Calculated properties

Calculations on tetragonal Sc5RuAl4 (space group P4/mmm) with HSE06 hybrid DFT yield a density of states within about 0.2 eV of the Fermi level of 0.296 states/eV per atom. With DFT (PBEsol), we obtain for VOsPt2 (space group P4/mmm) an energy of formation of -0.31 eV per atom. Calculations on orthorhombic Y2Zn2NiPtGe4 (space group C222) with PBEsol+DMFT yield a largest lasting moment of a d shell in the paramagnet of 0.015 μB, a largest instantaneous moment of a d shell of 0.951 μB and a mass enhancement of the quasiparticles of 1.052. With DFT (PBEsol), we obtain for CaZnSe2 (space group R-3m) a theoretical band gap of 1.55 eV. Calculations on NiAs-type MgSe (space group P63/mmc) (+1.5% biaxial strain in the (0001) plane) with HSE12 yield a theoretical smallest direct gap of 3.562 eV, an energy relative to the unstrained cell of 4.313 meV/atom and a mean in-plane stress, positive in tension of 2.279 GPa. In the lab, unstrained MgSe (zinc blende, F-43m) shows a band gap of 4.05 eV (300 K). With PBEsol+SOC, we obtain for tetragonal ScTiAg (space group P4/nmm) a density of states within about 0.2 eV of the Fermi level of 1.056 states/eV per atom. Calculations on tetragonal Nb3TiRh2 (space group P4mm) with r2SCAN+SOC yield a volume of 16.4 Å³ per atom. Calculations on rhombohedral MgAl2Se4 (space group R-3m) with M05 yield a theoretical smallest direct gap of 3.345 eV.